DFT results

H adatom on free-standing monolayer TiS₃ by HSE06 (remark: depends on the cell's size; the same atoms are lower as another defect; not checked against measurements) -> binding energy of the free neutral atom to the sheet (positive if bound) 1.37 eV
free-standing 2H-MoS₂ monolayer with an W interstitial inside the layer by HSE06 (remark: the same atoms are lower as another defect; not checked against measurements) -> binding energy of the free neutral atom to the sheet (positive if bound) 2.66 eV